LAK on r²SCAN geometries gives an O atom (neighbours In at 2.16 Å (which has 5 O), In at 2.16 Å (5 O), In at 2.23 Å (5 O), In at 2.28 Å (5 O); 2.29 Å from the defect) at an O vacancy (charge +2; the missing O was bonded to 4 In; nearest metals In at 2.2 Å, In at 2.4 Å, In at 2.4 Å, In at 2.7 Å and In at 4.0 Å) in amorphous-phase In₂O₃ (remark: such values missed their lab check; a learned potential made the glass) an oxygen-17 quadrupolar coupling C_Q of 1.40 MHz and a quadrupolar asymmetry parameter η_Q of 0.30.
LAK on r²SCAN geometries gives an O atom (bonded to 1 Ga and 2 Zn; 2.86 Å from the defect) at an O vacancy holding one H (charge +1; as H on metal; the missing O was bonded to 4 Zn; nearest metals Zn at 1.8 Å, Zn at 2.0 Å, Zn at 2.5 Å, Zn at 3.0 Å and Ga at 3.0 Å) in amorphous Ga-Zn oxide (Ga:Zn = 1:2) (remark: such values missed their lab check; a learned potential made the glass) an oxygen-17 quadrupolar coupling C_Q of 4.98 MHz.
LAK on r²SCAN geometries gives an O atom (of a hydroxyl; neighbours In at 2.26 Å (which has 6 O), In at 2.30 Å (6 O), In at 2.46 Å (6 O); H at 0.970 Å; 0.97 Å from the defect) at interstitial H (charge -1; as a hydroxyl; nearest metals In at 2.5 Å, In at 2.7 Å, Zn at 2.7 Å, In at 2.7 Å and In at 2.9 Å) in low-density a-InGaZnO₄ model with ρ = 5.53 g·cm⁻³ (remark: such values missed their lab check; a learned potential made the glass; metals trap two of the electrons, and in HSE06 such forms are almost never as stable as charge +1; includes a lasting rearrangement of the glass; the sign means little, as η is near 1) an oxygen-17 quadrupolar coupling C_Q of -6.43 MHz and a quadrupolar asymmetry parameter η_Q of 0.77.
r²SCAN with semicore states gives an O atom (bonded to 3 In at 2.08 to 2.10 Å) in In-Ga-O in the amorphous phase (In:Ga at. ratio 2:1) (defect-free, melt-quenched sample 1) (remark: such values missed their lab check; a learned potential made the glass) an oxygen-17 quadrupolar coupling C_Q of 5.03 MHz.
LAK on r²SCAN geometries predicts that an O atom (bonded to 2 In and 1 Ga at 1.88 to 2.21 Å) in amorphous In-Ga-Zn oxide (In:Ga:Zn = 1:3:6) (defect-free, quenched sample 2) (remark: such values missed their lab check; a learned potential made the glass; the sign means little, as η is near 1) has an oxygen-17 quadrupolar coupling C_Q of -1.83 MHz.
LAK on r²SCAN geometries gives an O atom (of a hydroxyl; neighbours Ga at 1.88 Å (which has 4 O), Ga at 2.12 Å (5 O), In at 2.39 Å (6 O); H at 0.999 Å; 1.0 Å from the defect) at interstitial H (charge +1; as a hydroxyl; nearest metals Ga at 2.3 Å, Ga at 2.3 Å, Ga at 2.5 Å, Ga at 2.9 Å and In at 3.2 Å) in In-Ga-O in the amorphous phase (In:Ga at. ratio 1:1) (remark: such values missed their lab check; a learned potential made the glass; the sign means little, as η is near 1) an oxygen-17 quadrupolar coupling C_Q of -5.24 MHz and a quadrupolar asymmetry parameter η_Q of 0.83.
DFT (r2SCAN) predicts that an O atom (bonded to 3 In and 1 Ga; to 3 In without the defect; 3.32 Å from the defect) at an O vacancy (charge +2; the missing O was bonded to 2 In, 1 Ga and 1 Zn; nearest metals Zn at 1.8 Å, Ga at 2.5 Å, In at 2.6 Å, In at 2.7 Å and Zn at 3.5 Å) in amorphous In-Ga-Zn-O (In:Ga:Zn = 4:2:3) (remark: such values missed their lab check; a learned potential made the glass; the structure isn't a minimum in HSE06) has an oxygen-17 quadrupolar coupling C_Q of 1.32 MHz and a quadrupolar asymmetry parameter η_Q of 0.86.
HSE06 on r²SCAN geometries predicts that an O atom (bonded to 3 Ga at 1.83 to 1.93 Å) (the higher in coupling of 2 such) in amorphous-phase Ga₂O₃ (defect-free, melt-quenched sample 2) (remark: such values missed their lab check; a learned potential made the glass) has an oxygen-17 quadrupolar coupling C_Q of 6.64 MHz.
LAK on r²SCAN geometries predicts that an O atom (bonded to 1 Ga and 2 Zn; 2.59 Å from the defect) at interstitial H (charge -1; as H on metal; nearest metals Ga at 1.6 Å, Ga at 2.4 Å, In at 2.4 Å, Zn at 2.5 Å and Zn at 3.2 Å) in amorphous In-Ga-Zn-O (In:Ga:Zn = 1:1:2) (remark: such values missed their lab check; a learned potential made the glass; usually not the lowest form at this charge) has an oxygen-17 quadrupolar coupling C_Q of 3.50 MHz.
HSE06 on r²SCAN geometries gives an O atom (bonded to 2 Ga and 2 Zn; 2.77 Å from the defect) at interstitial H (charge -1; as H on metal; nearest metals Zn at 1.6 Å, Ga at 2.2 Å, Zn at 2.7 Å, Ga at 2.9 Å and In at 3.0 Å) in amorphous In-Ga-Zn-O (In:Ga:Zn = 1:3:2) (remark: such values missed their lab check; a learned potential made the glass; usually not the lowest form at this charge) an oxygen-17 quadrupolar coupling C_Q of 2.89 MHz.
LAK on r²SCAN geometries predicts that an O atom (bonded to 1 Ga and 2 Zn; 3.97 Å from the defect) at an O vacancy holding one H (charge +1; as H on metal; the missing O was bonded to 1 In and 3 Zn; nearest metals Zn at 1.7 Å, Zn at 1.9 Å, In at 2.2 Å, Zn at 2.5 Å and Ga at 3.6 Å) in amorphous In-Ga-Zn-O (In:Ga:Zn = 1:1:4) (remark: such values missed their lab check; a learned potential made the glass) has an oxygen-17 quadrupolar coupling C_Q of 4.93 MHz.
DFT (r2SCAN) gives an O atom (neighbours Ga at 1.86 Å (which has 4 O), Ga at 1.87 Å (5 O), Ga at 1.90 Å (4 O); 2.49 Å from the defect) at an O vacancy holding one H (charge +1; as H on metal; the missing O was bonded to 3 Ga; nearest metals Ga at 1.8 Å, Ga at 2.2 Å, Ga at 2.3 Å, Ga at 2.8 Å and Ga at 3.4 Å) in In-Ga-O in the amorphous phase (In:Ga at. ratio 1:5) (remark: such values missed their lab check; a learned potential made the glass) an oxygen-17 quadrupolar coupling C_Q of 5.39 MHz and a quadrupolar asymmetry parameter η_Q of 0.48.
LAK on r²SCAN geometries predicts that an O atom (bonded to 3 In; 3.46 Å from the defect) at an O vacancy (charge +2; the missing O was bonded to 3 In; nearest metals In at 2.1 Å, In at 2.3 Å, In at 2.5 Å, In at 2.9 Å and In at 3.4 Å) in amorphous In-Ga-Zn-O (In:Ga:Zn = 10:1:1) (remark: such values missed their lab check; a learned potential made the glass) has an oxygen-17 quadrupolar coupling C_Q of 5.02 MHz.
HSE06 on r²SCAN geometries gives an O atom (bonded to 2 In and 1 Ga; 2.63 Å from the defect) at an O vacancy holding one H (charge +1; as H on metal; the missing O was bonded to 3 In and 1 Zn; nearest metals Zn at 1.8 Å, In at 2.1 Å, In at 2.5 Å, In at 2.6 Å and Zn at 3.6 Å) in amorphous In-Ga-Zn-O (In:Ga:Zn = 3:1:2) (remark: such values missed their lab check; a learned potential made the glass) an oxygen-17 quadrupolar coupling C_Q of 4.86 MHz.
DFT (r2SCAN) predicts that an O atom (bonded to 3 In at 2.06 to 2.10 Å) in In-Ga-O in the amorphous phase (In:Ga at. ratio 3:1) (defect-free, melt-quenched sample 1) (remark: such values missed their lab check; a learned potential made the glass) has an oxygen-17 quadrupolar coupling C_Q of 6.05 MHz and a quadrupolar asymmetry parameter η_Q of 0.54.
HSE06 on r²SCAN geometries gives an O atom (bonded to 3 In and 1 Zn; 3.31 Å from the defect) at interstitial H (charge -1; as a hydroxyl; nearest metals Zn at 2.2 Å, In at 2.6 Å, Zn at 2.9 Å, In at 3.1 Å and In at 3.1 Å) in amorphous In-Zn oxide (In:Zn = 2:1) (remark: such values missed their lab check; a learned potential made the glass; the structure isn't a minimum in HSE06; it may ionize in a larger cell; metals trap two of the electrons, and in HSE06 such forms are almost never as stable as charge +1; includes a lasting rearrangement of the glass) an oxygen-17 quadrupolar coupling C_Q of 3.37 MHz.
HSE06 on r²SCAN geometries predicts that an O atom (bonded to 1 Ga and 3 Zn; 3.08 Å from the defect) at an O vacancy holding one H (charge +1; as H on metal; the missing O was bonded to 4 Zn; nearest metals Zn at 1.7 Å, Zn at 2.1 Å, Zn at 2.8 Å, Zn at 3.2 Å and Zn at 3.6 Å) in Ga-Zn-O in the amorphous phase (Ga:Zn at. ratio 1:5) (remark: such values missed their lab check; a learned potential made the glass; includes a lasting rearrangement of the glass) has an oxygen-17 quadrupolar coupling C_Q of 3.39 MHz.
HSE06 on r²SCAN geometries gives an O atom (bonded to 2 In and 2 Ga; 3.50 Å from the defect) at an O vacancy holding two H (charge +2; as one H on metal and a hydroxyl; the missing O was bonded to 2 In, 1 Ga and 1 Zn; nearest metals Ga at 1.9 Å, Zn at 2.4 Å, In at 2.7 Å, In at 3.0 Å and In at 3.7 Å) in amorphous In-Ga-Zn-O (In:Ga:Zn = 3:2:1) (remark: such values missed their lab check; a learned potential made the glass; the sign means little, as η is near 1) an oxygen-17 quadrupolar coupling C_Q of -3.28 MHz.
DFT (r2SCAN) predicts that an O atom (bonded to 1 Ga and 3 Zn; 3.98 Å from the defect) at interstitial H (charge -1; as a hydroxyl; nearest metals Ga at 2.4 Å, Ga at 2.5 Å, Zn at 2.5 Å, Ga at 2.7 Å and Ga at 2.9 Å) in Ga-Zn-O in the amorphous phase (Ga:Zn at. ratio 1:1) (remark: such values missed their lab check; a learned potential made the glass; metals trap two of the electrons, and in HSE06 such forms are almost never as stable as charge +1; includes a lasting rearrangement of the glass) has an oxygen-17 quadrupolar coupling C_Q of 2.19 MHz and a quadrupolar asymmetry parameter η_Q of 0.23.
LAK on r²SCAN geometries predicts that an O atom (bonded to 1 In and 2 Zn; 3.86 Å from the defect) at interstitial H (charge -1; as a hydroxyl; nearest metals Zn at 2.2 Å, Zn at 2.4 Å, Zn at 2.4 Å, In at 2.6 Å and Zn at 2.7 Å) in In-Zn-O in the amorphous phase (In:Zn at. ratio 1:3) (remark: such values missed their lab check; a learned potential made the glass; it may ionize in a larger cell; metals trap two of the electrons, and in HSE06 such forms are almost never as stable as charge +1; includes a lasting rearrangement of the glass) has an oxygen-17 quadrupolar coupling C_Q of 2.65 MHz.
HSE06 on r²SCAN geometries gives an O atom (bonded to 2 In and 1 Ga at 2.01 to 2.11 Å) in In-Ga-O in the amorphous phase (In:Ga at. ratio 1:2) (defect-free, melt-quenched sample 1) (remark: such values missed their lab check; a learned potential made the glass) an oxygen-17 quadrupolar coupling C_Q of 5.35 MHz.
LAK on r²SCAN geometries gives an O atom (bonded to 3 In; 2.25 Å from the defect) at interstitial H (charge -1; as a hydroxyl; nearest metals In at 2.4 Å, In at 2.7 Å, In at 2.7 Å, In at 2.7 Å and In at 2.8 Å) in In-Zn-O in the amorphous phase (In:Zn at. ratio 5:1) (remark: such values missed their lab check; a learned potential made the glass; it may ionize in a larger cell; metals trap two of the electrons, and in HSE06 such forms are almost never as stable as charge +1) an oxygen-17 quadrupolar coupling C_Q of 5.22 MHz.
HSE06 on r²SCAN geometries gives an O atom (bonded to 1 In, 1 Ga and 2 Zn; 3.40 Å from the defect) at an O vacancy (charge 0; the missing O was bonded to 1 In, 1 Ga and 1 Zn; nearest metals Ga at 1.5 Å, Zn at 1.6 Å, In at 2.2 Å, Zn at 3.3 Å and Zn at 3.4 Å) in amorphous In-Ga-Zn-O (In:Ga:Zn = 2:1:2) (remark: such values missed their lab check; a learned potential made the glass) an oxygen-17 quadrupolar coupling C_Q of 1.79 MHz.
HSE06 on r²SCAN geometries predicts that an O atom (bonded to 1 In and 3 Zn; 3.19 Å from the defect) at interstitial H (charge -1; as H on metal; nearest metals Zn at 1.6 Å, Zn at 1.7 Å, Zn at 2.7 Å, Zn at 2.8 Å and In at 2.8 Å) in In-Zn-O in the amorphous phase (In:Zn at. ratio 1:5) (remark: such values missed their lab check; a learned potential made the glass; usually not the lowest form at this charge) has an oxygen-17 quadrupolar coupling C_Q of -1.22 MHz.